{"compound": "amorphous Ga-Zn oxide (Ga:Zn = 1:5)", "system": "Zn atom (with a share of the trapped electrons; neighbours O at 2.03, 2.04 and 2.08 Å; nearest metal Ga at 2.48 Å; 2.61 Å from the defect) at interstitial H (charge -1; as a hydroxyl; nearest metals Zn at 2.4 Å, Zn at 2.5 Å, Zn at 2.5 Å, Zn at 2.6 Å and Ga at 2.8 Å)", "method": "HSE06 ΔSCF on r2SCAN geometries", "remark": "not checked against measurements; a learned potential made the glass; metals trap two of the electrons, and in HSE06 such forms are almost never as stable as charge +1; includes a lasting rearrangement of the glass; without the cell's charged background, about 0.2 eV higher per unit of positive charge", "zinc 2p core-level binding energy minus its mean value in the film without defects [eV]": 0.17}
{"compound": "zinc-blende ZnS", "system": "point defect H_i, charge +1, atom: Zn with 3 S at 2.25 Å, 2.1 Å from the defect", "method": "HSE06 ΔSCF on r2SCAN geometries", "remark": "such values missed their lab check, which had only other elements", "change in zinc 2p binding energy from its perfect-crystal value [eV]": 1.15}
{"compound": "amorphous indium gallium zinc oxide with an atomic ratio of In:Ga:Zn = 3:2:1", "system": "Zn atom (neighbours O at 1.97, 2.02, 2.05, 2.14 and 2.16 Å; nearest metal In at 2.84 Å), defect-free, quenched sample 4", "method": "HSE06 ΔSCF on r2SCAN geometries", "remark": "not checked against measurements; a learned potential made the glass", "zinc 2p core-level binding energy minus its mean value in the film without defects [eV]": -0.04}
{"compound": "a-GaZnO (Ga:Zn = 2:1)", "system": "Zn atom (with a share of the trapped electrons; neighbours O at 1.92 and 2.06 Å; nearest metal Zn at 2.42 Å; 1.62 Å from the defect) at an O vacancy (charge 0; the missing O was bonded to 2 Ga and 2 Zn; nearest metals Zn at 1.6 Å, Zn at 1.6 Å, Ga at 1.9 Å, Ga at 2.5 Å and Ga at 3.5 Å)", "method": "HSE06 ΔSCF on r2SCAN geometries", "remark": "not checked against measurements; a learned potential made the glass", "zinc 2p core-level binding energy minus its mean value in the film without defects [eV]": 0.74}
{"compound": "a-GaZnO (Ga:Zn = 1:1)", "system": "nearest metal to an H on metal at an O vacancy holding two H (charge 0)", "method": "LAK ΔSCF on r2SCAN geometries", "remark": "not checked against measurements; a learned potential made the glass; some sites include a lasting rearrangement of the glass", "site-averaged Zn 2p CLS (7 Zn sites, site BE minus mean Zn BE in the defect-free film) [eV]": 0.04, "min. ΔBE(Zn 2p) (7 Zn sites, vs. mean Zn BE of the defect-free film) [eV]": -0.16, "E_b(Zn 2p, highest of 7 Zn sites) − E_b(Zn 2p, defect-free film mean) [eV]": 0.47, "1-standard-deviation spread of the Zn 2p XPS chemical shift over the 7 sites at which that atom is zinc [eV]": 0.21}
{"compound": "amorphous indium gallium zinc oxide with an atomic ratio of In:Ga:Zn = 1:4:1", "system": "Zn atom (neighbours O at 1.99, 2.07, 2.11 and 2.49 Å; H at 1.72 Å; nearest metal Ga at 2.93 Å; 1.72 Å from the defect) at an O vacancy holding two H (charge +2; as one H on metal and a hydroxyl; the missing O was bonded to 1 In, 1 Ga and 1 Zn; nearest metals Ga at 2.1 Å, Zn at 2.2 Å, In at 2.7 Å, Ga at 2.8 Å and Zn at 3.1 Å)", "method": "r2SCAN ΔSCF", "remark": "not checked against measurements; a learned potential made the glass; without the cell's charged background, about 0.2 eV higher per unit of positive charge", "zinc 2p core-level binding energy minus its mean value in the film without defects [eV]": 1.02}
{"compound": "InGaZnO4 quenched into the amorphous state at 270 K ps⁻¹", "system": "metal with a share of the trapped electrons at an O vacancy holding one H (charge -1; with two electrons trapped on metals)", "method": "r2SCAN ΔSCF", "remark": "not checked against measurements; a learned potential made the glass; without the cell's charged background, about 0.2 eV higher per unit of positive charge; most sites may ionize in a larger cell; most sites include a lasting rearrangement of the glass; most sites are probably less stable than at charge +1", "site-averaged Zn 2p CLS (11 Zn sites, site BE minus mean Zn BE in the defect-free film) [eV]": -0.06, "min. ΔBE(Zn 2p) (11 Zn sites, vs. mean Zn BE of the defect-free film) [eV]": -1.06, "E_b(Zn 2p, highest of 11 Zn sites) − E_b(Zn 2p, defect-free film mean) [eV]": 0.54}
{"compound": "anatase TiO2", "system": "point defect Zn_Ti, charge 0, atom: Zn with 5 O at 1.94 to 2.15 Å, part of the defect", "method": "PBEsol ΔSCF on r2SCAN geometries", "remark": "such values missed their lab check, which had only other elements; metastable, as the same atoms form a lower defect", "Zn 2p BE shift referenced to the zinc-on-titanium defect with charge -2 [eV]": 0.44}
{"compound": "a-InZnO (In:Zn = 1:3)", "system": "Zn atom (with a share of the trapped electrons; neighbours O at 1.92 and 1.94 Å; nearest metal Zn at 2.39 Å; 1.74 Å from the defect) at an O vacancy with one H 3.9 Å away (charge -1; as H on metal; the missing O was bonded to 1 In and 3 Zn; the metals nearest to the vacant site are Zn at 1.5 Å, Zn at 1.7 Å, Zn at 1.8 Å, Zn at 2.6 Å and Zn at 2.9 Å)", "method": "r2SCAN ΔSCF", "remark": "not checked against measurements; a learned potential made the glass; metals trap two of the electrons, and in HSE06 such forms are almost never as stable as charge +1; without the cell's charged background, about 0.2 eV higher per unit of positive charge", "zinc 2p core-level binding energy minus its mean value in the film without defects [eV]": 0.51}
{"compound": "a-InZnO (In:Zn = 1:2)", "system": "Zn atom (neighbours O at 1.94, 2.02, 2.03, 2.06 and 2.29 Å; nearest metal Zn at 2.97 Å; 2.92 Å from the defect) at interstitial H (charge +1; as a hydroxyl; nearest metals Zn at 2.3 Å, Zn at 2.5 Å, In at 2.7 Å, In at 2.7 Å and In at 2.7 Å)", "method": "HSE06 ΔSCF on r2SCAN geometries", "remark": "not checked against measurements; a learned potential made the glass; without the cell's charged background, about 0.2 eV higher per unit of positive charge", "zinc 2p core-level binding energy minus its mean value in the film without defects [eV]": -0.07}
{"compound": "amorphous In-Ga-Zn oxide (In:Ga:Zn = 1:2:1)", "system": "Zn atom (with a share of the trapped electrons; neighbours O at 1.97, 2.03 and 2.28 Å; nearest metal Ga at 2.36 Å; 2.78 Å from the defect) at interstitial H (charge -1; as a hydroxyl; nearest metals Zn at 2.2 Å, Ga at 2.2 Å, In at 2.7 Å, Zn at 2.8 Å and Ga at 3.1 Å)", "method": "HSE06 ΔSCF on r2SCAN geometries", "remark": "not checked against measurements; a learned potential made the glass; metals trap two of the electrons, and in HSE06 such forms are almost never as stable as charge +1; without the cell's charged background, about 0.2 eV higher per unit of positive charge", "zinc 2p core-level binding energy minus its mean value in the film without defects [eV]": -0.10}
{"compound": "a-InZnO (In:Zn = 1:1)", "system": "Zn atom (neighbours O at 1.89, 2.00, 2.00 and 2.03 Å; nearest metal In at 3.01 Å; 2.49 Å from the defect) at interstitial H (charge +1; as a hydroxyl; nearest metals Zn at 2.5 Å, Zn at 2.5 Å, In at 2.7 Å, In at 3.0 Å and In at 3.0 Å)", "method": "r2SCAN ΔSCF", "remark": "not checked against measurements; a learned potential made the glass; without the cell's charged background, about 0.2 eV higher per unit of positive charge", "zinc 2p core-level binding energy minus its mean value in the film without defects [eV]": 0.13}
{"compound": "amorphous indium gallium zinc oxide with an atomic ratio of In:Ga:Zn = 2:1:3", "system": "Zn atom (neighbours O at 1.96, 1.97 and 1.98 Å; H at 1.64 Å; nearest metal Zn at 2.73 Å; 1.64 Å from the defect) at an O vacancy holding two H (charge 0; as two H on metals; the missing O was bonded to 1 Ga and 3 Zn; nearest metals Zn at 1.9 Å, Zn at 2.0 Å, Zn at 2.5 Å, Ga at 3.2 Å and Zn at 3.3 Å)", "method": "r2SCAN ΔSCF", "remark": "not checked against measurements; a learned potential made the glass", "zinc 2p core-level binding energy minus its mean value in the film without defects [eV]": -0.13}
{"compound": "α-Al2O3", "space_group": "R-3c, No. 167", "system": "Zn_Al–Si_Al, charge 0, atom: Zn with 6 O at 1.91 to 2.25 Å, part of the defect", "method": "PBEsol ΔSCF on r2SCAN geometries", "remark": "such values missed their lab check, which had only other elements", "Zn 2p BE shift referenced to the zinc-on-aluminum defect with charge -1 [eV]": 0.59}
{"compound": "amorphous Ga-Zn oxide (Ga:Zn = 5:1)", "system": "Zn atom (with a share of the trapped electrons; neighbours O at 1.95, 2.08 and 2.39 Å; nearest metal Ga at 2.36 Å; 2.25 Å from the defect) at interstitial H (charge -1; as a hydroxyl; nearest metals Zn at 2.2 Å, Ga at 2.6 Å, Ga at 2.7 Å, Ga at 2.8 Å and Ga at 2.9 Å)", "method": "HSE06 ΔSCF on r2SCAN geometries", "remark": "not checked against measurements; a learned potential made the glass; metals trap two of the electrons; includes a lasting rearrangement of the glass; without the cell's charged background, about 0.2 eV higher per unit of positive charge", "zinc 2p core-level binding energy minus its mean value in the film without defects [eV]": 0.21}
{"compound": "amorphous Al2O3/amorphous InGaZn4O7 heterostructure", "system": "Zn atom (bonded to 3 O at 2.00 to 2.05 Å and 1 Zn at 2.78 Å; 1.7 Å from the defect's centre; 1.4 Å into the amorphous InGaZn4O7 from the interface) at an O vacancy (charge 0; 2.2 Å into the amorphous InGaZn4O7 from the interface) in a stack", "method": "HSE06 ΔSCF", "remark": "atoms' shifts narrowly missed their lab check; one small model of the interface", "core-level shift (CLS) of Zn 2p from its mean binding energy inside the pristine (defect-free) amorphous InGaZn4O7 [eV]": 0.41}